Computed values

Crystal, Symmetry, System, Theory, Result, expt.
HfZrH4, C2/m, -, DFT (PBE), unit cell dimension a 5.580 Å; lattice constant b 3.513 Å; unit cell dimension c 5.601 Å, -
HfNI, R-3m, "Y substituting for Hf, 1 in 8", r2SCAN+D3(BJ), unit cell dimension a 3.683 Å; unit cell dimension c 32.08 Å; mean dopant-site bond length (CN = 4) 2.322 Å; change in cell volume per atom 2.088 %, -
YAl3In2N6, P3m1, -, DFT (PBEsol), unit cell dimension a 3.115 Å; unit cell dimension c 15.30 Å, -
Ga4SbAs3, "P-43m, #215", "S_As, 8.33% S", DFT (PBEsol), unit cell dimension a 5.807 Å; mean dopant-site bond length (CN = 4) 2.499 Å; change in cell volume per atom 0.391 %, -
HYO2, "Pmn2_1, #31", -, DFT (PBE), unit cell dimension a 3.508 Å; lattice constant b 4.873 Å; unit cell dimension c 5.494 Å; crystal density 4.311 g/cm3; ⟨dNN⟩ 1.485 Å; average nearest-neighbor distance around Y (CN = 6) 2.309 Å, -
AlGaBAs3, "P3m1, #156", -, r2SCAN meta-GGA, unit cell dimension a 3.807 Å; unit cell dimension c 9.464 Å; crystal density 4.645 g/cm3; ⟨dNN⟩ 2.268 Å; shortest nearest-neighbor distance 2.078 Å, -
Ge4STe3, "Cm, #8", -, r2SCAN meta-GGA, unit cell dimension a 12.02 Å; lattice constant b 8.126 Å; unit cell dimension c 4.380 Å, -
AuCuAl4, Cmme, -, DFT (PBEsol), unit cell dimension a 5.156 Å; lattice constant b 8.558 Å; unit cell dimension c 8.673 Å, -
LiAgTaNbO6, C2, -, DFT (PBE), unit cell dimension a 5.159 Å; lattice constant b 9.798 Å; unit cell dimension c 5.373 Å, -
Ni16Mn6Ge7, "Fm-3m, #225", "Pb_Ge (site 1 of 2), 1 in 7", DFT (PBEsol), unit cell dimension a 11.32 Å; mean dopant-site bond length (CN = 8) 2.446 Å; change in cell volume per atom 3.741 %, -
AlGa4P5, "Imm2, #44", "C_P (next to 4 Ga), 20% C", r2SCAN meta-GGA, unit cell dimension a 3.670 Å; lattice constant b 18.89 Å; unit cell dimension c 5.329 Å; mean dopant-site bond length (CN = 4) 2.041 Å; change in cell volume per atom -9.112 %, -
SnSi4C5, "P3m1, #156", "Bi_Sn, 1 in 4", r2SCAN meta-GGA, unit cell dimension a 3.176 Å; unit cell dimension c 13.24 Å; mean dopant-site bond length (CN = 4) 2.241 Å; change in cell volume per atom 1.307 %, -
Pb2Pd, "I4/mcm, #140", -, r2SCAN meta-GGA, unit cell dimension a 6.939 Å; unit cell dimension c 5.907 Å; crystal density 12.16 g/cm3; ⟨dNN⟩ 2.976 Å; average nearest-neighbor distance around Pd (CN = 10) 2.981 Å, "a = 6.849, c = 5.833 Å (CuAl2 type, X-ray diffraction)"
Pd2GeSi, "Pmn2_1, #31", -, DFT (PBEsol), unit cell dimension a 3.492 Å; lattice constant b 5.661 Å; unit cell dimension c 6.144 Å; crystal density 8.572 g/cm3; ⟨dNN⟩ 2.460 Å; shortest nearest-neighbor distance 2.422 Å, -
palladium silicide (Pd2Si), "P31m, #157", "Ge_Si (site 2 of 2), 1 in 9", DFT (PBEsol), unit cell dimension a 6.473 Å; unit cell dimension c 3.473 Å; mean dopant-site bond length (CN = 9) 2.511 Å; change in cell volume per atom 0.810 %, -
Sn2CdMgSe4, "Cmmm, #65", "Cl_Se (next to 1 Cd, 1 Mg and 4 Sn), 6.25% Cl", DFT (PBE), unit cell dimension a 8.292 Å; lattice constant b 11.86 Å; unit cell dimension c 4.157 Å; mean dopant-site bond length (CN = 6) 3.080 Å; change in cell volume per atom 1.528 %, -
β-cobalt, -, "Ni_Co, 1 in 27", DFT (PBEsol), unit cell dimension a 3.464 Å; mean dopant-site bond length (CN = 12) 2.455 Å; change in cell volume per atom -0.008 %, -
PZT 50/50 (Pb2ZrTiO6), "P4mm, #99", -, DFT (PBEsol), unit cell dimension a 5.634 Å; unit cell dimension c 4.264 Å; crystal density 7.968 g/cm3; ⟨dNN⟩ 2.038 Å; average nearest-neighbor distance around Pb (CN = 8) 2.691 Å, -
MoSTe, "P-3m1, #164", -, PBE+D3(BJ), unit cell dimension a 3.315 Å; unit cell dimension c 12.91 Å, -
half-Heusler ZrCoSb, F-43m, "Pb substituting for Sb, 1 in 8", r2SCAN meta-GGA, unit cell dimension a 6.082 Å; mean dopant-site bond length (CN = 4) 2.688 Å; change in cell volume per atom 0.818 %, -
InScN2, -, "(110) slab, about 9 Å thick ({100} on the underlying cubic axes)", DFT (PBEsol), unit cell dimension a 4.545 Å; lattice constant b 4.600 Å; ⟨dNN⟩ 2.214 Å; z_max − z_min of the atomic positions 6.954 Å, -
HfTiSi4, F222, -, DFT (PBE), unit cell dimension a 4.935 Å; lattice constant b 8.459 Å; unit cell dimension c 8.768 Å, -
BiBa4As, "Cmcm, #63", -, DFT (PBE), unit cell dimension a 7.358 Å; lattice constant b 18.59 Å; unit cell dimension c 7.410 Å; crystal density 5.459 g/cm3; ⟨dNN⟩ 3.474 Å; average nearest-neighbor distance around As (CN = 9) 3.652 Å, -
AlGaInAs3, "P3m1, #156", -, DFT (PBEsol), unit cell dimension a 4.108 Å; unit cell dimension c 10.08 Å, -
Y2Sc2AlN5, R3m, -, DFT (PBEsol), unit cell dimension a 3.230 Å; unit cell dimension c 39.27 Å, -
Al2CuAgO4, "P-6m2, #187", "N_O (next to 3 Al and 1 Cu), 1 in 16", DFT (PBE), unit cell dimension a 2.909 Å; unit cell dimension c 11.85 Å; mean dopant-site bond length (CN = 4) 1.904 Å; change in cell volume per atom 0.409 %, -
Mo3WS4Te4, "Pm, #6", -, rev-vdW-DF2, unit cell dimension a 5.762 Å; lattice constant b 3.345 Å; unit cell dimension c 13.57 Å, -
Ga2PAs, "C2, #5", "Ge_P (site 3 of 3), 1 in 9", DFT (PBE), unit cell dimension a 5.622 Å; lattice constant b 17.00 Å; unit cell dimension c 5.626 Å; mean dopant-site bond length (CN = 4) 2.450 Å; change in cell volume per atom 0.832 %, -
MoNbCN, "P3m1, #156", "B_C, 1 in 9", DFT (PBE), unit cell dimension a 2.973 Å; unit cell dimension c 5.521 Å; mean dopant-site bond length (CN = 6) 2.209 Å; change in cell volume per atom 0.429 %, -
NbTi3CN3, "R3m, #160", -, DFT (PBEsol), unit cell dimension a 3.020 Å; unit cell dimension c 29.63 Å, -
titanium dioxide-II, -, "N_O, 1 in 16", r2SCAN meta-GGA, unit cell dimension a 4.556 Å; lattice constant b 5.534 Å; unit cell dimension c 4.917 Å; mean dopant-site bond length (CN = 3) 2.017 Å; change in cell volume per atom 1.060 %, -
PbSi3C3Sn, -, free-standing 2D crystal, DFT (PBE), unit cell dimension a 3.151 Å; z_max − z_min of the atomic positions 10.70 Å, -